Calculated properties

When Sn_Si in Fe2La2GeSi [No. 99] (sublattice concentration 1/4) is calculated with PET-MAD-S 1.6 (machine-learned potential), the substitution energy E_sub is 0.8 eV.
When a (110) slab of AgRuZrSc [No. 99] (4.5 Å thick film) is calculated with HSEsol+SOC, the average DOS within approximately ±0.2 eV of the Fermi level is 0.522 states/eV per atom.
We ran optB86b-vdW on a sheet of Cu2MoSe4 [I-42m] (4 layers) and found that its calculated minimum direct energy gap is 1.228 eV.
When Sc4CSe2S [No. 65] is calculated with PET-MAD-S 1.6 (machine-learned potential), the bulk modulus B is 93 GPa.